Simulation summary

C on O's site in monoclinic HfO2 [P21/c] (on the O site with 4 Hf neighbours at a mean 2.20 Å, net spin 0 μB at charge 0 and 1 μB at charge -1) was studied in r²SCAN (remark: one charge is never the lowest (negative U); the spin is unsure; a lower electronic state was found; from an extrapolated curve; such values missed their lab check), where its energy released on relaxing charge state -1 from the equilibrium geometry of charge state 0 to its own equals 3.33 eV.